First-principles data

When a (001)-oriented surface of La$_{2}$PbBi [Pmmn] is calculated with RPBE (remark: on the La side of (001), next to La and Pb, at a higher saddle than the lowest, with the bond at 2.09 Å), the RPBE energy of the N$_{2}$ dissociation transition state relative to the gas-phase molecule and clean surface is 1.25 eV.